{"formula": "dissociation of adsorbed SiH3SiH2 into adsorbed SiH3 and SiH2 on Si-terminated hexagonal MoSi2(10-11)", "xc": "harmonic transition-state theory on r2SCAN+rVV10//rev-vdW-DF2", "remark": "the same calculation in rev-vdW-DF2 missed its lab check on barriers; further bonds break past the saddle", "log10 of the reverse reaction rate per site in s⁻¹ at unit coverages and 300 °C": 4.3}
{"formula": "*Al(CH3)I → *AlI + *CH3 on the Al-terminated (110) facet of Al3Ta", "xc": "harmonic transition-state theory on rev-vdW-DF2", "remark": "this method missed its lab check on barriers; the surface itself rearranges; the saddle has no imaginary mode on a rigid slab", "log10 of the reverse reaction rate per site in s⁻¹ at unit coverages and 300 °C": 10.2}
{"formula": "the reaction CH2OH* → HCHO* + H* on Si-terminated C49-TiSi2(021) (axes a < c < b)", "xc": "harmonic transition-state theory on RPBE//rev-vdW-DF2", "remark": "the surface itself rearranges", "log10 of the reverse reaction rate per site in s⁻¹ at unit coverages and 300 °C": 4.6}
{"formula": "Cu–H bond scission of CuH* to Cu* + H* over the Al termination of θ-CuAl2(001)", "xc": "harmonic transition-state theory on r2SCAN+rVV10//rev-vdW-DF2", "remark": "the same calculation in rev-vdW-DF2 missed its lab check on barriers; the surface itself rearranges; a lower minimum than the products' lies just after the saddle", "log10 of the reverse reaction rate per site in s⁻¹ at unit coverages and 300 °C": 13.1}